DFT results

hydrogenated amorphous silicon, with 10% H (modelled as H12Si108), reaction Si-Si + H2O → Si-OH + H-Si of one molecule with one Si-Si bond, at one 2.35 Å bond picked as typical, with the attacked Si bonded to 4 Si, and the leaving Si to 4 Si at angles of 98°, 100° and 102° to the bond by r2SCAN on r2SCAN+rVV10 geometries (remark: not checked against measurements; a learned potential made the glass; some cells of the glass have a lower form) => energy of the molecule beside the bond before it reacts (relative to the free gas and the empty glass) 1.32 eV
orthorhombic Ba1 Cu1 Sn2 (Cmcm, #63), DFT-r2SCAN optimised structure, c0 < a0 < b0 by DFT-HSE06 => product ρλ of resistivity and mean free path (constant mean free path, along a) 15.8 ×10⁻¹⁶ Ω m², product ρλ of resistivity and mean free path (constant mean free path, along b) 45.5 ×10⁻¹⁶ Ω m², product ρλ of resistivity and mean free path (constant mean free path, along c) 14.5 ×10⁻¹⁶ Ω m², product ρλ of resistivity and mean free path (constant mean free path, from the conductivity's mean over directions) 19.5 ×10⁻¹⁶ Ω m²
a-In–Ga–Zn–O with cation ratio In:Ga:Zn = 4:2:3, H atom (neighbours In at 1.87 Å (which has 5 O), In at 2.08 Å (4 O), Zn at 2.17 Å (4 O); nearest O at 2.56 and 2.69 Å) at an O vacancy holding two H (charge 0; as two H on metals; the missing O was bonded to 3 In; nearest metals In at 1.9 Å, In at 2.2 Å, In at 2.3 Å, Zn at 2.9 Å and Zn at 3.2 Å) by HSE06 on r2SCAN geometries (remark: such values missed their lab check, which had only other elements; a learned potential made the glass) => quadrupole coupling C_Q of ²H 0.044 MHz, field-gradient asymmetry η 0.66
the reaction PH* → H* + P* on Si-terminated tetragonal MoSi2(112) by harmonic transition-state theory on rev-vdW-DF2 (remark: this method missed its lab check on barriers; the surface itself rearranges; the barrier may be too low, as DFT didn't follow the whole path) => log10 of the forward rate constant in s⁻¹ (200 °C) 11.7, log10 of the forward rate constant in s⁻¹ (300 °C) 11.9, log10 of the forward rate constant in s⁻¹ (400 °C) 12.0, log10 of the backward rate constant in s⁻¹ (300 °C, per site at unit coverages) 5.2
cubic silicon (Si) (Fd-3m, #227), In dopant on the Si lattice site at the Shockley partial with 90° between its line and Burgers vector, Burgers vector 1/6⟨112⟩, line along ⟨110⟩, glide plane (111), core structure: glide set, with the single-period reconstruction, one defect per 15.4 Å of line by DFT-r2SCAN (remark: this method missed its lab check) => binding energy to the dislocation (positive if they attract, Fermi level 0.08 eV above the valence band) 0.72 eV, binding energy to the dislocation (positive if they attract, Fermi level 0.59 eV above the valence band) 0.72 eV
hexagonal tantalum disilicide (TaSi2) (P6422, #181), (10-10) surface plane, outer planes as cut: Si/Ta2/Si/Si2 at depths of 0.0/0.8/1.5/2.2 Å by RPBE//rev-vdW-DF2 (remark: not checked against measurements) => work function 4.26 eV; vs experimental value: TaSi2 (P6222): work function = 4.71 eV (298 K)
gas-phase ion-pair formation e⁻ + W(tBu)Cl5 → WCl5⁻ + tBu⁺ + e⁻ by B2GP-PLYP-D3(BJ)//ωB97X-D3(BJ) (remark: not checked against measurements) => thermochemical threshold energy at 0 K 4.32 eV
adsorbed F2 on amorphous Al2O3 at an OH coverage of 7.2 groups per nm², coverage 0.90 per nm², reacted: split into 2 × F (on Al), 1 F-F bond opened by rev-vdW-DF2//r2SCAN+rVV10 (remark: not checked against measurements; one small patch, and a learned potential made the glass; the surface is metastable, as it has a lower form; other products may be lower) => reactive adsorption energy from the gas (negative if exothermic) -3.91 eV
monoclinic IGZO (InGaZnO4) (P2/m, #10), defect pair of a missing Ga atom and a missing O atom, ordered cation arrangement, at the O site with 2 Ga and 2 Zn nearest neighbours, mean distance 2.03 Å, net magnetization 1 μB in charge state +2 and 2 μB in charge state +1, metastable structure in charge state +1 by DFT-r2SCAN (remark: one charge is never the lowest (negative U); a lower electronic state was found; one charge would lose its carrier to a band; such energies were too low in their lab check) => vertical photoionization energy (electron release from charge +1) 0.94 eV, vertical emission energy if radiative (hole capture at charge +1) 0.86 eV
substitutional N at the O site in an amorphous SiO2 stack between TiN(001) electrodes with 1.7 extra O/nm², site coordinated to 2 Si and 1 Ti, 1.9 Å from the electrode's surface plane at interface 1, 8.6×10¹³ cm⁻² by DFT-HSE06 (remark: one site in one model) => number of Bader electrons that the electrode gains from the defect -0.45, Bader charge of the N atom -2.20 e
Si0.5Ge0.5(100)-2×1 with one H saturating the dangling bond of each dimer atom, etch step (*Ge)(*GeH)(*Si)SiF + HF(g) → (*Ge)(*GeH)SiF2 + *SiH (HF breaking the Si-Si back bond), initial d(Si–F) = 1.61 Å, d(Si–Si) = 2.36 Å, d(Si–Ge) = 2.40 and 2.46 Å at the reacting Si, 2.36 Å bond cleaved, 1.22 nm² supercell by r2SCAN+rVV10 (remark: one random arrangement of the alloy) => zero-point correction to the activation barrier (from the adsorbed state) -0.15 eV, zero-point correction to the transition-state energy (relative to the separated reactants) -0.08 eV, zero-point correction to the adsorption energy before reaction 0.07 eV, zero-point correction to the reaction energy (from the separated reactants to the product) 0.03 eV
reaction RuCp2* + H* → Ru(Cp)* + CpH* on Ru(10-11) by optB88-vdW//rev-vdW-DF2 (remark: this method puts whole depositions too far uphill) => reaction energy (each species adsorbed separately) -2.37 eV
perovskite-phase SrTiO3 with Ca occupying 4 of the Sr sites in 8 formula units, one quasi-random cell, (001) film at -2% biaxial strain, space group P42mc, pseudocubic axes a ≤ b, single domain at 0 K and fixed strain by DFT (LDA) (remark: the same calculation in r2SCAN+rVV10 missed its lab check; the perovskite cell's tilts and polarity may come from its cation order; for one orientation of the dopants; the cell is polar, so this may be a frozen ferroelectric's response; omits the quantum motion that keeps real SrTiO3 non-polar) => permittivity between fields of ±1 MV/cm (normal to the film) 38.1, polarization induced by 1 MV/cm (normal to the film, in the stiffer sense) 3.12 μC/cm², energy density stored at 1 MV/cm (normal to the film, in the stiffer sense) 1.53 J/cm³
the gas-phase reaction Ni(C2Me2)(CO)3 → Ni(CO)3 + butyne, C2Me2: 2-butyne, butyne: 2-butyne by a collision-limit estimate on r2SCAN-D4//PBE0-D3(BJ) (remark: not checked against measurements) => log10 of an upper bound on the high-pressure rate constant in s⁻¹ (200 °C) 9.2, log10 of an upper bound on the high-pressure rate constant in s⁻¹ (300 °C) 10.7, log10 of an upper bound on the high-pressure rate constant in s⁻¹ (400 °C) 11.7
a-In–Ga–Zn–O with cation ratio In:Ga:Zn = 2:3:1, Ga atom (bonded to 4 O at 1.82 to 1.88 Å), defect-free, melt-quenched sample 2 by HSE06 on r2SCAN geometries (remark: such values missed their lab check; a learned potential made the glass) => quadrupole coupling C_Q of ⁷¹Ga 16.2 MHz
the gas-phase dissociative ionization e⁻ + SiHF2I → SiHF2 + I⁺ + 2 e⁻ by r2SCAN-D4//ωB97X-D3(BJ) (remark: not checked against measurements) => thermochemical threshold energy at 0 K 13.66 eV
Mo(NH2)F5* dissociation to Mo(NH2)F4* and F* on the Mo/N termination of β-Mo2N(001) by rev-vdW-DF2 (remark: this method puts whole depositions too far uphill) => reaction energy (each species adsorbed separately) -2.23 eV
pristine (-111) facet of m-HfO2, C atom (in C2H5S; bonded to 3 H and C) of reacted EtSH (split into C2H5S (on Hf) and H (on O)), adsorbate coverage of 0.76 per nm² by HSE06 ΔSCF on r2SCAN+rVV10 geometries (remark: its lab check passed, but had no case like this; other products may be lower) => core-level C 1s binding energy (from the vacuum level of the adsorbate-free surface, calibrated to one measured line) 289.88 eV
an O vacancy near the interface of nitrided SiO2 on the polar faces of 4H-SiC, 5.4 Å into the amorphous SiO2 from interface 2, the C face, (000-1), of 4H-SiC against nitrided SiO2, at a site bonded to 2 Si by HISS (remark: one site in one model; a metastable level in HSE06; a lower state of another sort isn't counted; not converged with the cell's size; the same calculation in HSE06 missed its lab check) => transition level above valence band of 4H-SiC (+2/+1) 1.27 eV
cubic rhodium silicide (RhSi) (P213, #198), freestanding [111]-oriented nanowire, 0.45 nm in diameter,, 10 atoms per unit cell, composition Rh5Si5 by RPBE on rescaled r2SCAN geometries (remark: not checked against measurements; partly reconstructed from the ideal cut) => excess energy over the bulk crystal (0 K) 1.145 eV/atom, excess energy per nominal surface area (0 K) 1.57 J/m²
orthorhombic disilicon dinitride oxide (Si2N2O) (Cmc21, #36), defect pair of Al on the Si site and H in an interstitial position, charge +1, spin 1/2, about C1 symmetry, nucleus: Si with 1 O at 1.60 Å and 3 N at 1.70 to 1.77 Å, 1.77 Å from the atom with the most spin by PBEsol on HSE06 geometries (remark: the isotropic part lacks core polarization) => isotropic ²⁹Si hyperfine coupling a 14.1 MHz, axial ²⁹Si hyperfine coupling b (A∥ = a + 2b) -0.14 MHz
the reaction TiCpCl3(g) + 2 SiH3CH3(g) → TiSi2(s) + 7/5 CpH(g) + 14/5 H2(g) + 3 HCl(g) by ωB97M(2) with measured sublimation enthalpies and rev-vdW-DF2's formation energy of the solid (remark: the same calculation in ωB97M-V missed its lab check) => reaction enthalpy at 298 K 4.24 eV
germanium (Ge), Ta in an interstitial position by DFT-HSE06 => distance from the Ta atom to its nearest neighbour, Ge (charge +2) 2.50 Å, distance from the Ta atom to its nearest neighbour, Ge (charge +1) 2.49 Å, distance from the Ta atom to its nearest neighbour, Ge (charge 0) 2.49 Å
the gas-phase reaction CH3CHCCCH2 → CH2CCCH + CH3 by a collision-limit estimate on PBE0-D3(BJ) with Lindemann falloff (remark: not checked against measurements) => log10 of an upper bound on the rate constant in s⁻¹ (300 °C, in 100 Pa of N2) -13.0